* clean Rh(111), surface Rh atom (bonded to 9 Rh, and to Cl of the adsorbate; level with the adsorbate-free surface's top heavy atom; one of 6 alike) beside reacted InCl3 (split into ClIn (on Rh) and 2 × Cl (on Rh)), θ = 1.01 nm⁻²: PBEsol ΔSCF on r2SCAN+rVV10 geometries (remark: its lab check passed, but had no case like this; other products may be lower) core-level Rh 3d5/2 binding energy (from the Fermi level, calibrated to one measured line) 306.90 eV, core-level Rh 3d5/2 binding-energy shift (relative to the substrate's own line) -0.31 eV